Simulation summary

compound; symmetry; theory; remark; result
ScPdAu; I4mm; r2SCAN meta-GGA; -; mean atomic volume 17.6 A^3/atom
Al1 Ni1 Zr1; P6_3/mmc; PET-OMat-S (machine-learned potential); without LO-TO splitting; highest-frequency Γ mode without LO–TO splitting 349 cm^-1